Computed values

r²SCAN gives ZrTi2Fe3 in P4/mmm a frequency of the lowest Γ-point optical mode (negative values denote imaginary frequencies) of 107.7 cm^-1.
PET-MAD-S 1.6 (machine-learned potential) predicts that Zn3Mg2S4Se in I-4m2 has a frequency of the lowest Γ-point optical mode (negative values denote imaginary frequencies) of 59.99 cm^-1.